First-principles data

Formula  Symmetry  Method  Result
Ba2CdTe3  Pnma, no. 62  derived from HSE06, and from the study of doping limits (r²SCAN, against HSE06's band edges)  span between the two doping limits 2.12 eV
Ru2Ti3  P4/mmm, no. 123  r2SCAN  shear modulus 98 GPa; Young's modulus 250 GPa